Q: What does LDA on r2SCAN+rVV10 geometries give for a short-circuited Mo(110)/wurtzite Al₀.₆₇Sc₀.₃₃N(0001)/Mo(110) capacitor (8 cation planes thick, ordered alloy with zigzag chains of the rarer cation, bcc Mo strained to fit the film, single domain, with 1/3 O added for each outermost cation at its top interface, polarized toward the top interface) (remark: not checked against measurements; an interface reacted; includes any change in the interface's reconstruction)?
A: The energy change from the stoichiometric interface (relative to O2 at 0 K, uncorrected) is -4.77 eV per O added.

Q: What does r2SCAN+rVV10 give for ferroelectric orthorhombic (Pca2_1) Hf₀.₅Zr₀.₅O₂(001) sandwiched between short-circuited Si-terminated CoSi₂(001) electrodes (8 cation planes thick, ordered alloy, fluorite-type CoSi2 strained to fit the film, abrupt single-domain model, polarization counted from cubic fluorite, with 1 O added for each outermost cation at its top interface, polarized away from the top interface) (remark: not checked against measurements; the electrode is strained by up to 5.1%; includes any change in the interface's reconstruction)?
A: The energy change from the stoichiometric interface (relative to O2 at 0 K, uncorrected) is -4.47 eV per O added.

Task: estimate the RPBE on r2SCAN+rVV10 geometries result for a short-circuited Pt(111)/wurtzite AlN(0001)/Pt(111) capacitor (8 cation planes thick, fcc Pt strained to fit the film, single domain, with 1/3 O added for each outermost cation at its top interface, polarized toward the top interface) (remark: not checked against measurements; an electrode reconstructed; an interface reacted; an electrode reconstructed in the reference capacitor; includes any change in the interface's reconstruction).
Answer: energy change from the stoichiometric interface (relative to O2 at 0 K, uncorrected) -1.08 eV per O added

Q: What does spin-polarized r2SCAN+rVV10 on geometries relaxed without spin give for a short-circuited Pt(111)/wurtzite Al₀.₆₇Sc₀.₃₃N(0001)/Pt(111) capacitor (8 cation planes thick, ordered alloy with zigzag chains of the rarer cation, fcc Pt strained to fit the film, single domain, with 1/3 O added for each outermost cation at its top interface, polarized toward the top interface) (remark: not checked against measurements; an interface reacted; includes any change in the interface's reconstruction)?
A: The energy change from the stoichiometric interface (relative to O2 at 0 K, uncorrected) is -3.10 eV per O added.